| Compound | Space group | System | Functional | Mean electron mass [electron masses] |
|---|---|---|---|---|
| AgCsF6Ge | P312 | - | r²SCAN | 0.63 |
| H2KO6RbS2 | P1 | -3% axial strain in the [001] direction | r²SCAN | 1.41 |
| BeCuGaTe3 | Cc | - | MS1 | 0.25 |
| ZrTeSe4 | C2/m | - | v2-sregTM | 0.18 |